Calculated properties

We ran vdW-DF3-opt2 on trigonal Ta5W (P-3m1, no. 164) (under 16 GPa) (remark: without LO-TO splitting) and found that its top optical phonon is 198 cm⁻¹.
When trigonal Rh3Zn2Sb (P-3m1, no. 164) is calculated with PBEsol (remark: without LO-TO splitting), the top optical phonon is 206 cm⁻¹.
When tetragonal CaPd2Zn2 (I4/mmm, no. 139) is calculated with PBEsol (remark: without LO-TO splitting), the top optical phonon is 199 cm⁻¹.
When monoclinic MgZnPbSnS4 (P2/m, no. 10) (uniaxial strain ε = +2.4% along [010]) is calculated with r2SCAN (remark: without LO-TO splitting), the top optical phonon is 266 cm⁻¹.
We ran PBEsol on orthorhombic ordered Ga0.25Al0.75N (Amm2, no. 38) (biaxial ε∥ = -0.5%, (001) plane) (remark: without LO-TO splitting) and found that its top optical phonon is 721 cm⁻¹.
We ran PBEsol on hexagonal ThTlInF6 (P-6, no. 174) (biaxial ε∥ = +3%, (0001) plane) (remark: without LO-TO splitting) and found that its top optical phonon is 425 cm⁻¹.
When CsLiCdS2 (P3m1) is calculated with PET-MAD-S 1.6 (machine-learned potential) (remark: without LO-TO splitting), the top optical phonon is 320 cm⁻¹.
When cubic Sc6TaSbO2 (Fm-3m, no. 225) (using the Sc6TaNbO2 cell parameters) is calculated with r2SCAN (remark: without LO-TO splitting), the top optical phonon is 433 cm⁻¹.
When TiRuAl4 (Amm2) is calculated with PBEsol (remark: without LO-TO splitting), the top optical phonon is 390 cm⁻¹.
When Ag5Pb (R32) is calculated with PBEsol (remark: without LO-TO splitting), the top optical phonon is 153 cm⁻¹.
We ran HSE06 on tetragonal Mn2PtGe (P4/mmm, no. 123) (uniaxial strain ε = -3.6% along [100]) (remark: without LO-TO splitting) and found that its top optical phonon is 246 cm⁻¹.
When monoclinic BiRhI6 (C2, no. 5) (uniaxial strain ε = -1.5% along [100]) is calculated with SevenNet-l3i5+D3(BJ) (machine-learned potential) (remark: without LO-TO splitting), the top optical phonon is 164 cm⁻¹.
We ran PBEsol on Mg5ZnO6 (P-3m1) (at 20 GPa) (remark: without LO-TO splitting) and found that its top optical phonon is 753 cm⁻¹.
When tetragonal Cs2ZnH4 (I4/mmm, no. 139) is calculated with r2SCAN (remark: without LO-TO splitting), the top optical phonon is 1274 cm⁻¹.
We ran r2SCAN on MgGa2SiN4 (I-42m) (+3% biaxial strain in the (001) plane) (remark: without LO-TO splitting) and found that its top optical phonon is 797 cm⁻¹.
We ran rVV10 on MoVTe4 (P-6m2) (-4.5% uniaxial strain along [1-100]) (remark: without LO-TO splitting) and found that its top optical phonon is 285 cm⁻¹.